DFT results

Formula  Symmetry  System  Method  Remark  Mode I critical stress intensity factor from the Griffith criterion, minimized over crack-front directions [MPa m^0.5]  Maximum Griffith mode-I fracture toughness over crack-front directions [MPa m^0.5]
Mo2C  Pbcn  (010) cleavage, ζ-Fe2N structure type, lattice parameters ordered a < c < b  r²SCAN  this method missed its lab check; r2SCAN probably overstates the clean faces' magnetism; leaves out plastic flow and lattice trapping  1.63  1.66